Simulation summary

Within r2SCAN+rVV10, monoclinic Au$_2$AgCsSe$_2$ (space group C2/m, #12) is found to have a nearest neighbours (Au–Se) of 2.45 Å, a nearest neighbours (Ag–Se) of 2.52 Å and a nearest neighbours (Cs–Se) of 3.61 Å.

Within r2SCAN meta-GGA, monoclinic SnP$_4$ (space group P2$_1$/c, #14) is found to have a nearest neighbours (P–P) of 2.19 Å and a nearest neighbours (Sn–P) of 2.84 Å.

Within r2SCAN meta-GGA, rhombohedral K$_3$B$_{12}$H$_{12}$Br (space group R$\bar{3}$m, #166) is found to have a nearest neighbours (B–H) of 1.19 Å, a nearest neighbours (K–H) of 2.88 Å and a nearest neighbours (H–Br) of 3.20 Å.

Within r2SCAN meta-GGA, tetragonal Sn$_3$GaZn$_4$Sr$_2$ (space group P$\bar{4}$m2, #115) is found to have a nearest neighbours (Zn–Sn) of 2.64 Å, a nearest neighbours (Zn–Ga) of 2.71 Å and a nearest neighbours (Sr–Sn) of 3.45 Å.

monoclinic AgMgCa (space group C2/m, #12) was studied in r2SCAN meta-GGA, where its nearest neighbours (Mg–Ag) equals 2.81 Å and its nearest neighbours (Ca–Ag) equals 3.17 Å.

rhombohedral In$_2$Sr$_2$Ba$_3$ (space group R$\bar{3}$m, #166) was studied in r2SCAN meta-GGA, where its nearest neighbours (Sr–In) equals 3.46 Å, its nearest neighbours (Ba–In) equals 3.69 Å and its nearest neighbours (Ba–Sr) equals 3.84 Å.

Within r2SCAN meta-GGA, tetragonal SnCuSeF (space group P4/nmm, #129) is found to have a nearest neighbours (Sn–F) of 2.48 Å and a nearest neighbours (Cu–Se) of 2.51 Å.

SmHIBr (space group R3m) was studied in r2SCAN+rVV10, where its nearest neighbours (Sm–H) equals 2.30 Å, its nearest neighbours (Sm–Br) equals 2.98 Å and its nearest neighbours (H–I) equals 3.14 Å.

Within r2SCAN meta-GGA, orthorhombic Mn$_2$CoS$_4$ (space group Imma, #74) is found to have a nearest neighbours (Co–S) of 2.29 Å and a nearest neighbours (Mn–S) of 2.36 Å.

cubic TbPo (space group Fm$\bar{3}$m, #225) was studied in r2SCAN+rVV10, where its nearest neighbours (Tb–Po) equals 3.15 Å.

Within r2SCAN meta-GGA, hexagonal CuYbSb (space group P6$_3$/mmc, #194) is found to have a nearest neighbours (Cu–Sb) of 2.55 Å and a nearest neighbours (Yb–Sb) of 3.23 Å.

Within r2SCAN meta-GGA, orthorhombic GaSc$_3$S$_2$ (space group Immm, #71) is found to have a nearest neighbours (Sc–S) of 2.60 Å and a nearest neighbours (Sc–Ga) of 2.67 Å.

Within r2SCAN+U+rVV10, triclinic TiKBr$_4$ (space group P$\bar{1}$, #2) is found to have a nearest neighbours (Ti–Br) of 2.49 Å and a nearest neighbours (K–Br) of 3.21 Å.

Within r2SCAN+rVV10, monoclinic UMgI$_6$ (space group C2/c, #15) is found to have a nearest neighbours (Mg–I) of 2.93 Å and a nearest neighbours (U–I) of 3.01 Å.

CuAl2(P2O7)2 (space group P21/c) was studied in r2SCAN+U, where its nearest neighbours (P–O) equals 1.48 Å, its nearest neighbours (Al–O) equals 1.83 Å and its nearest neighbours (Cu–O) equals 1.92 Å.

tetragonal AuCuLaSi$_2$ (space group I$\bar{4}$m2, #119) was studied in r2SCAN meta-GGA, where its nearest neighbours (Si–Si) equals 2.40 Å, its nearest neighbours (Au–Si) equals 2.51 Å, its nearest neighbours (Cu–Si) equals 2.51 Å and its nearest neighbours (La–Si) equals 3.23 Å.

Within r2SCAN meta-GGA, HgNp(PO4)2 (space group C2/m) is found to have a nearest neighbours (P–O) of 1.53 Å, a nearest neighbours (Hg–O) of 2.01 Å and a nearest neighbours (Np–O) of 2.21 Å.

monoclinic NiSr$_7$ (space group C2/c, #15) was studied in r2SCAN meta-GGA, where its nearest neighbours (Sr–Ni) equals 2.95 Å and its nearest neighbours (Sr–Sr) equals 4.14 Å.

triclinic Ta$_2$MnS$_6$ (space group P$\bar{1}$, #2) was studied in r2SCAN+rVV10, where its nearest neighbours (Ta–S) equals 2.30 Å and its nearest neighbours (Mn–S) equals 2.49 Å.

cubic WNaCs$_2$Cl$_6$ (space group Fm$\bar{3}$m, #225) was studied in r2SCAN+U+rVV10, where its nearest neighbours (W–Cl) equals 2.47 Å, its nearest neighbours (Na–Cl) equals 2.71 Å and its nearest neighbours (Cs–Cl) equals 3.67 Å.

Within r2SCAN meta-GGA, monoclinic AlPd$_8$Mn$_2$ (space group C2/m, #12) is found to have a nearest neighbours (Pd–Al) of 2.64 Å and a nearest neighbours (Mn–Pd) of 2.65 Å.

Li2VP2O7 (space group P-1) was studied in r2SCAN+U, where its nearest neighbours (P–O) equals 1.52 Å, its nearest neighbours (Li–O) equals 1.89 Å and its nearest neighbours (V–O) equals 2.11 Å.

CsPuF3 (space group C2/m) was studied in r2SCAN meta-GGA, where its nearest neighbours (Pu–F) equals 2.32 Å and its nearest neighbours (Cs–F) equals 2.94 Å.

tetragonal Bi$_4$CuLa$_2$ (space group P$\bar{4}$m2, #115) was studied in r2SCAN+rVV10, where its nearest neighbours (Cu–Bi) equals 2.67 Å, its nearest neighbours (Bi–Bi) equals 3.23 Å and its nearest neighbours (La–Cu) equals 3.23 Å.

DySbI6 (space group C2) was studied in r2SCAN+rVV10, where its nearest neighbours (Dy–I) equals 3.02 Å and its nearest neighbours (Sb–I) equals 3.02 Å.

tetragonal In$_4$CuIr (space group I4/mcm, #140) was studied in r2SCAN meta-GGA, where its nearest neighbours (Ir–Cu) equals 2.76 Å and its nearest neighbours (Ir–In) equals 2.78 Å.

Within r2SCAN meta-GGA, monoclinic Zr$_4$BTe$_4$ (space group C2/m, #12) is found to have a nearest neighbours (Zr–B) of 2.37 Å and a nearest neighbours (Zr–Te) of 2.89 Å.

monoclinic Bi$_4$ScPaSr$_2$ (space group P2/m, #10) was studied in r2SCAN+rVV10, where its nearest neighbours (Sc–Bi) equals 3.06 Å, its nearest neighbours (Pa–Bi) equals 3.09 Å and its nearest neighbours (Sr–Bi) equals 3.36 Å.

tetragonal ordered Zr$_{0.8}$Ti$_{0.2}$N (space group I4/m, #87) was studied in r2SCAN meta-GGA, where its nearest neighbours (Ti–N) equals 2.23 Å and its nearest neighbours (Zr–N) equals 2.25 Å.

Within r2SCAN meta-GGA, tetragonal BiLaO$_2$Te (space group I4mm, #107) is found to have a nearest neighbours (Bi–O) of 2.33 Å, a nearest neighbours (La–O) of 2.40 Å and a nearest neighbours (La–Te) of 3.48 Å.

Within r2SCAN+rVV10, C4H11N9O8 (space group P-1) is found to have a nearest neighbours (H–O) of 0.97 Å, a nearest neighbours (H–N) of 1.04 Å, a nearest neighbours (O–N) of 1.22 Å and a nearest neighbours (C–N) of 1.31 Å.

orthorhombic GaHf$_2$Te (space group Cmcm, #63) was studied in r2SCAN+rVV10, where its nearest neighbours (Ga–Ga) equals 2.43 Å, its nearest neighbours (Hf–Ga) equals 2.69 Å and its nearest neighbours (Hf–Te) equals 2.91 Å.